Ge3 W2 [I4/mmm]; DFT-PBEsol; DOS within ~0.2 eV of EF 0.511 states/eV per atom; orientationally averaged unscreened plasma frequency 4.773 eV; unscreened plasma energy in the basal plane 4.804 eV; Drude plasma energy ħω_p along the c axis 4.711 eV; orientation-averaged ρλ product 13.45 10⁻¹⁶ Ω m²; ab-plane ρ × λ 12.09 10⁻¹⁶ Ω m²